First-principles data

Within RPBE-D3//r2SCAN+rVV10, CO2 on am-SiO2 with a surface Si-CH3 concentration of 4.1×10¹⁴ cm⁻² (coverage 0.69 per nm², intact) (remark: not checked against measurements; one small patch, and a learned potential made the glass; at best metastable, as a reacted form is lower in r2SCAN+rVV10) is found to have an adsorption energy, defined as E(adsorbate/surface) − E(surface) − E(free adsorbate) of -0.31 eV.
A Ga atom (bonded to 4 O; 3.90 Å from the defect) at interstitial H (charge +1; as a hydroxyl; nearest metals Zn at 2.5 Å, Zn at 2.5 Å, Zn at 2.5 Å, Zn at 2.9 Å and Ga at 2.9 Å) in a-Ga-Zn-O (cation ratio Ga:Zn = 1:2) was studied in HSE06 on r2SCAN geometries (remark: such values missed their lab check; a learned potential made the glass; the sign means little, as η is near 1), where its ⁷¹Ga C_Q equals -16.8 MHz.
The reaction Mg(C5H5)2(g) + H* → MgC5H5* + C5H6(g) (exchange with a surface group; the molecule's C atom bonds to the surface group's H atom, and the rest of the molecule stays on the surface) at a surface N atom on GaN(000-1) surface with hydrogen adatoms (H on three top atoms in four, 1.05 nm² cell) was studied in RPBE//r2SCAN+rVV10 (remark: not checked against measurements; a lower path may exist; includes a rearrangement after desorption), where its maximum uphill energy along the full pathway through desorption, from any state to any later one equals 1.80 eV.
Within detailed balance with unit sticking on r2SCAN+rVV10//rev-vdW-DF2, cymene adsorbed on Ru(0001) (cymene: p-cymene) (remark: the same calculation in rev-vdW-DF2 missed its lab check on binding energies) is found to have a log10(kd/s⁻¹) for desorption at 200 °C of -15.5, a log10(kd/s⁻¹) for desorption at 300 °C of -9.4 and a log10(kd/s⁻¹) for desorption at 400 °C of -5.1.
CN adsorbed on Ru/Si-terminated CsCl-type RuSi(110) was studied in r2SCAN+rVV10//rev-vdW-DF2 (remark: the same calculation in rev-vdW-DF2 missed its lab check), where its formation energy E_f with respect to gaseous CH4, NH3 and H2 equals 2.94 eV.
Within r2SCAN+rVV10, a Cl atom (bonded to Ga; one of 3 alike) of intact adsorbed GaCl3 on H/Si(100)-(2×1) (1 ML, one H per dimer atom) (coverage 0.85 per nm²) (remark: at best metastable, as a reacted form is lower) is found to have a chlorine–gallium bond length of 2.14 Å and a perpendicular height above the outermost heavy atom of the adsorbate-free substrate of 2.1 Å.
InAs (F-43m) with Ge on 3.12% of the As sites (5.6×10²⁰ cm⁻³) (periodic array of neutral dopants, at the undoped r2SCAN+rVV10 lattice, no spin-orbit coupling) was studied in TASK on r2SCAN geometries (remark: not checked against measurements), where its impurity potential seen by holes 0.24 eV from EV at a crystal momentum transfer of 0.52 Å⁻¹ (rms matrix element × V_cell) equals 96 eV Å³.
Within DFT-PBEsol, a supported Pt_6 cluster on bare TaC(100) (lowest form found, unreacted with the surface) (remark: the same calculation in r2SCAN+rVV10 missed its lab check) is found to have a cluster binding energy per atom vs. separated adatoms on the surface (positive = bound) of 0.62 eV, a ΔE per atom relative to bulk metal of 0.40 eV, an energy required to break up into separate 4- and 2-atom clusters on the surface of 0.79 eV and an energy required to break up into separate 3- and 3-atom clusters on the surface of 0.70 eV.
Within DFT (r2SCAN), an In atom (bonded to 4 O and 1 H; to 5 O without the defect; 2.32 Å from the defect) at an O vacancy holding two H (charge +2; as one H on metal and a hydroxyl; the missing O was bonded to 4 In; nearest metals In at 2.3 Å, In at 2.3 Å, In at 2.3 Å, In at 2.6 Å and Ga at 3.6 Å) in amorphous InGaZnO4 of low density (5.53 g/cm³) (remark: not checked against measurements; a learned potential made the glass; without the cell's charged background, about 0.2 eV higher per unit of positive charge; with the core hole its sign may differ) is found to have an initial-state contribution to the In 1s binding energy shift from the average over In atoms in the defect-free film of 0.52 eV and a ΔEB(In 1s, initial state) with respect to the same site in the defect-free cell of 0.72 eV.
Within ωB97M-V/SMD//B3LYP-D4, Si-N scission by H3PO4 (aqueous, H-rich nitride or polysilazane cluster model SiH(NH2)2-NHSiH3) (3 further explicit waters, etchant at 1 mol/L, associative path) (remark: this method missed its lab check) is found to have a complexation free energy at 25 °C (reactant complex minus separated reactants) of 0.1 kJ/mol, a free energy of the Si–O bond-forming transition state TS1 relative to the isolated reactants at 25 °C of 4.2 kJ/mol, a ΔG(INT1, adduct) at 25 °C relative to separated reactants of -31.9 kJ/mol, a ΔG(separated reactants → TS2) at 25 °C with 2 H transfers in TS2 of -14.0 kJ/mol, a relative Gibbs energy of the adduct INT2 (25 °C, separated reactants as zero) of -65.7 kJ/mol and a relative Gibbs energy of TS3 at 25 °C (Si-O bond formation and H transfer, separated reactants = 0) of -41.3 kJ/mol.
Within transition-state theory on optB88-vdW//r2SCAN+rVV10, MoOCl4 adsorbed on a full inhibitor layer of bis(dimethylamino)dimethylsilane (bound by SiMe2(NMe2)2 → SiC4H12N* + C2H6N*; 1.1 per nm²), less one molecule per cell, on TiN(100) (clean surface) (1.78 nm² cell) (remark: not checked against measurements; its electronic state is in doubt; with estimated vibrations) is found to have an Arrhenius desorption activation energy of the intact molecule at 400 °C of 5.70 eV, a log10 of the rate constant for non-dissociative desorption in s⁻¹ at 250 °C of -36.0, a log10 of the rate constant for non-dissociative desorption in s⁻¹ at 400 °C of -23.8 and a log10 of the rate constant for non-dissociative desorption in s⁻¹ at 550 °C of -16.0.
As_Hf in monoclinic hafnia (charge 0, spin 1/2, about C1 symmetry, nucleus: Hf with 7 O at 2.03 to 2.24 Å, 3.69 Å from the atom with the most spin) was studied in DD-PBE0 on HSE06 geometries (remark: this charge is never the stable one; the isotropic part lacks core polarization), where its isotropic hyperfine coupling constant of ¹⁷⁷Hf equals 12.2 MHz and its axial hyperfine constant b of hafnium-177 with A∥ = a + 2b equals 1.56 MHz.
Within DFT (r2SCAN), an O atom (bonded to 1 Ga and 2 Zn; 3.77 Å from the defect) at interstitial H (charge -1; as a hydroxyl; nearest metals Zn at 2.4 Å, Zn at 2.4 Å, Zn at 2.6 Å, Zn at 2.6 Å and Zn at 2.7 Å) in a-Ga-Zn-O (cation ratio Ga:Zn = 1:5) (remark: not checked against measurements; a learned potential made the glass; metals trap two of the electrons, and in HSE06 such forms are almost never as stable as charge +1; includes a lasting rearrangement of the glass; without the cell's charged background, about 0.2 eV higher per unit of positive charge; with the core hole its sign may differ) is found to have an initial-state contribution to the O 1s binding energy shift from the average over O atoms in the defect-free film of -0.36 eV and a ΔEB(O 1s, initial state) with respect to the same site in the defect-free cell of 0.05 eV.
Within r2SCAN+rVV10//rev-vdW-DF2, the elementary step BN(C(CH3)(NCH3))(CH3)* → B* + Me-amd* over Ni(111) (Me-amd: N,N'-dimethylacetamidinate) (remark: not checked against measurements) is found to have a ΔE of reaction with adsorbates at infinite separation of 1.03 eV.
Within r2SCAN+SOC + Boltzmann transport with a constant relaxation time, TaZn2 (P63/mmc) (r2SCAN structure) (remark: the same calculation in r2SCAN missed its lab check on Hall coefficients for a constant mean free path; the mean Hall coefficient's sign depends on the scattering that is assumed) is found to have an ordinary Hall coefficient for B ∥ a and ωcτ ≪ 1 at 295 K (RH < 0 for electrons) of -10.0 ×10⁻¹⁰ m³/C, a weak-field ordinary Hall constant at 295 K for a c-axis field (positive if hole-like) of -13.9 ×10⁻¹⁰ m³/C and an orientationally averaged weak-field ordinary Hall coefficient at 295 K of -11.3 ×10⁻¹⁰ m³/C.
Within r2SCAN ΔSCF on r2SCAN+rVV10 geometries, a surface O atom (bonded to 3 Zr, and to Zr of the adsorbate; 1.0 Å below the adsorbate-free surface's top heavy atom) beside the adsorbed product of the step O-Zr(NEtMe)3* + H2O → O-Zr(NEtMe)2(OH)* + HNEtMe (earlier: Zr(NEtMe)4 binds at O-H and loses NEtMe as HNEtMe) on hydroxylated monoclinic ZrO2(-111), with 4.5 bridging OH per nm² (coverage 0.75 per nm²) (remark: its lab check passed, but had no case like this; the product may have lower forms) is found to have an O 1s core-level binding energy (CLBE, from the surface's pre-adsorption vacuum level, aligned to one measured peak) of 534.56 eV, a XPS chemical shift of O 1s from the substrate component of -0.10 eV, an initial-state contribution to the substrate-referenced oxygen 1s binding-energy shift of -0.08 eV and an O 1s XPS shift due to final-state effects, measured from the substrate's own peak of -0.02 eV.
Al(C2H5)(CH3)(a) → Al(C2H5)(a) + CH3(a) at the Al-terminated Al3Ti(110) surface was studied in r2SCAN+rVV10//rev-vdW-DF2 (remark: the same calculation in rev-vdW-DF2 missed its lab check; no saddle, as the path falls straight to the products; the top lies below the separated reactants or products), where its forward barrier on the proposed reaction coordinate, measured from the adsorbed reactant equals 0.01 eV.
Within RPBE//rev-vdW-DF2, C2H4 adsorbed on the Al/Sc termination of Al3Sc(111) (remark: the same calculation in rev-vdW-DF2 missed its lab check) is found to have an energy of adsorption (negative = exothermic) of -0.26 eV and a ΔE_form (ref. CH4(g) and H2(g)) of 2.17 eV.
CH2NH2 on Mo(321) was studied in rev-vdW-DF2, where its q_ads (Bader) equals -0.33 e, its work-function difference between the surface with and without the adsorbate, one adsorbate per 1.11 nm² equals -0.74 eV and its highest harmonic vibrational frequency of the adsorbate equals 3456 cm^-1.
Ga_i in amorphous Si4O5N2 (charge +3, Fermi level at mid-gap, mean over cells' lowest sites) was studied in HSE06 on r2SCAN geometries (remark: not checked against measurements; a learned potential made the glass), where its insertion energy relative to an isolated Ga atom equals 2.41 eV.
The reaction O-[C3H9Si]* + AlMe3 → O-AlMe2* + [C3H9Si]Me (AlMe3 = trimethylaluminium) at a full inhibitor layer of (dimethylamino)trimethylsilane (bound by SiMe3(NMe2) + H* → SiC3H9* + C2H7N; 2.7 per nm²) on amorphous Al2O3 film surface with an areal OH density of 7.2/nm² (1.11 nm² cell) was studied in r2SCAN+rVV10 (remark: one patch of a glass that a learned potential made; the slab has a lower form), where its reacting Si···C separation at the transition state equals 2.05 Å, its reacting Al···O separation at the transition state equals 1.76 Å, its reacting Si···O separation at the transition state equals 2.02 Å and its reacting Al···C separation at the transition state equals 2.24 Å.
the elementary step *BO → *B + *O on the Si-terminated (10-12) surface of TaSi2 was studied in harmonic transition-state theory on rev-vdW-DF2 (remark: this method missed its lab check on barriers), where its lg(k_fwd/s⁻¹) at 200 °C equals 5.2, its lg(k_fwd/s⁻¹) at 300 °C equals 6.5 and its lg(k_fwd/s⁻¹) at 400 °C equals 7.4.
B_In in zinc-blende indium(III) arsenide (neutral) was studied in DFT (r2SCAN), where its shortest B–As distance around B (×4) equals 2.19 Å.
Within PBE0-D3(BJ)//ωB97X-D3(BJ), the gas-phase dissociative ionization e⁻ + PdH(acac) → Pd(acac) + H⁺ + 2 e⁻ (acac: acetylacetonato) (remark: not checked against measurements) is found to have a thermochemical onset at 0 K of 15.79 eV.